Simulation summary

Formula	Symmetry	Case	experiment	Functional	Remark	Result
monoclinic PuRb3F6	C2	-	-	HSE06	-	calculated minimum direct energy gap 3.37 eV
rhombohedral Au3Rb3Sb2	R-3m	121Sb nuclear gamma resonance (NGR) spectrum	-	r2SCAN+rVV10	-	antimony isomer shift referenced to InSb 0.82 mm/s; Mössbauer quadrupole coupling of antimony -0.52 mm/s; V_zz(Sb) 1.19 ×10²¹ V/m²; Sb-site field-gradient asymmetry parameter 0.00
monoclinic InSe2H	Cc	-	-	r2SCAN+rVV10	-	heat of formation -0.42 eV per atom
ZrPt6Cd	P4/mmm	-	-	r²SCAN	-	occupation n_4d per Zr atom 2.9; Zr 4d-band center vs. E_F (occupied states) -3.55 eV; occupation n_5d per Pt atom 9.0; Pt 5d-band center vs. E_F (occupied states) -3.23 eV; occupation n_4d per Cd atom 10; Cd 4d-band center vs. E_F (occupied states) -8.75 eV
Sr2ZrPd3As4	P-4m2	-	-	r²SCAN	-	Pd–As nearest-neighbor distance 2.55 Å; Zr–As nearest-neighbor distance 2.68 Å; Sr–As nearest-neighbor distance 3.29 Å
monoclinic Zn11MgCa	C2/m	-	-	r²SCAN	-	R at λ = 450 nm 75 %; R at λ = 550 nm 77 %; R at λ = 633 nm 76 %; R at λ = 650 nm 76 %
tetragonal PdNiAs	P4/nmm	-	-	r²SCAN	-	volume 14.1 Å³ per atom
monoclinic AuP2O6	C2/c	-	-	r²SCAN	elastically unstable	crystallographic density D_x 4.55 g cm⁻³
monoclinic NH2TeF5	P2_1	-	-	r2SCAN+rVV10	-	average Bader volume of N 15.8 Å^3; average Bader volume of H 2.9 Å^3; average Bader volume of Te 8.2 Å^3; average Bader volume of F 15.1 Å^3
hexagonal ScYCTe	P6_3mc	-	-	r²SCAN	-	400–700 nm absorption cross section per volume of a sphere in water in the small-particle limit 13 μm²/μm³; 700–1350 nm absorption cross section per volume of a sphere in water in the small-particle limit 3.8 μm²/μm³
triclinic C8H7N9O8	P-1	-	-	r2SCAN+rVV10 shifted to the HSE06 gap	-	index of refraction at 55° to the b-axis for a wavelength of 589 nm 1.68; RI at 589 nm (vibration direction 19° from a) 1.87; index of refraction at 38° to the b-axis for a wavelength of 589 nm 1.97
La2Fe2Ge2C	C2/m	-	-	r²SCAN	-	intraband plasma frequency 0.89 eV; Fermi velocity v_F (rms) 2.31 ×10⁵ m/s; product of resistivity and mean free path 155 ×10⁻¹⁶ Ω m²; minimum plasma frequency 0.79 eV; highest plasma frequency ω_p in any direction 0.96 eV; figure of merit ρλ along the optimal transport axis 138 ×10⁻¹⁶ Ω m²
tetragonal Ir2FeMn	P4/mmm	-	-	r²SCAN	-	C11 360 GPa; C12 138 GPa; C13 191 GPa; C33 337 GPa; C44 177 GPa; C66 169 GPa
SrCa3Mn2O8	P4mm	-	-	r2SCAN+U	-	volume 11.8 Å³ per atom
Y2AcIn3Te6	C2/m	-	-	r2SCAN+rVV10	-	avg. Bader charge (Y) 1.83 e; avg. Bader charge (In) 0.55 e; avg. Bader charge (Ac) 1.87 e; avg. Bader charge (Te) -1.20 e
orthorhombic NaAgN2O4	Fdd2	-	-	r²SCAN	-	C44 10.3 GPa; C55 4.3 GPa; C66 12.5 GPa
Gd2CuO4	Cmce	-	-	r²SCAN	-	occupation n_5d per Gd atom 1.2; band center ε_5d − E_VBM of occupied Gd states -2.93 eV; occupation n_4f per Gd atom 7.1; band center ε_4f − E_VBM of occupied Gd states -2.54 eV; occupation n_3d per Cu atom 9.3; band center ε_3d − E_VBM of occupied Cu states -2.69 eV
orthorhombic Ti3C2	Fddd	-	-	r²SCAN	-	C44 139 GPa; C55 118 GPa; C66 142 GPa
La5Pd2Au5	C2/m	-	-	r²SCAN	-	imaginary part of the interband dielectric function at 3 eV 8.8; imaginary part of the interband dielectric function at 5 eV 7.2
NiIr	C2/m	-	-	r²SCAN	-	ρλ product along the least favorable axis 11.8 ×10⁻¹⁶ Ω m²
orthorhombic AlMn5	Cmmm	-	-	r²SCAN	-	average Bader volume of Mn 14.8 Å^3; average Bader volume of Al 14.3 Å^3
monoclinic Ba2GeBiAs	P2_1/m	-	-	r2SCAN+rVV10	-	real dielectric function ε_1(633 nm) 8.1; dielectric loss factor ε″ at 633 nm wavelength 8.4
hexagonal In3Ag2NiY3	P-62m	-	-	r²SCAN	-	K_0 82 GPa
TlLa5S8	I-4	-	TlLa5S8 (Th3P4 type, I-43d): density 5.63 g/cm³ (X-ray density)	r²SCAN	-	G-modulus 31.4 GPa; elastic modulus (E) 81.4 GPa; Poisson's ratio σ 0.30; crystallographic density D_x 5.56 g cm⁻³; inverse volume compressibility 66.6 GPa; universal anisotropy 0.67
monoclinic Gd2OS2	P2_1/c	-	-	r²SCAN	-	G-modulus 44.0 GPa; elastic modulus (E) 114 GPa; Poisson's ratio σ 0.30; crystallographic density D_x 6.55 g cm⁻³; inverse volume compressibility 91.9 GPa; universal anisotropy 0.22
Ba2Pd4PtSn3	P-4m2	-	-	r²SCAN	-	crystallographic density D_x 8.81 g cm⁻³
orthorhombic Sn2InPd2	Pmmn	-	-	r²SCAN	-	heat of formation -0.40 eV per atom
monoclinic Rh3SiB	P2_1/m	-	-	r²SCAN	-	Rh 4d partial density of states at the Fermi level per eV per Rh atom 0.71; Si 3p partial density of states at the Fermi level per eV per Si atom 0.19; B 2p partial density of states at the Fermi level per eV per B atom 0.11
YTaRh2	P4/mmm	-	-	r²SCAN	-	K_0 151 GPa
monoclinic BaAsS3	P2_1/c	-	-	r2SCAN+rVV10	-	heat of formation -1.18 eV per atom
tetragonal TiSc4N5	I4/mmm	-	-	r²SCAN	-	imaginary part of the interband dielectric function at 3 eV 6.8; imaginary part of the interband dielectric function at 5 eV 7.3
LiAg5F8	C2	-	-	r²SCAN	-	volume 13.2 Å³ per atom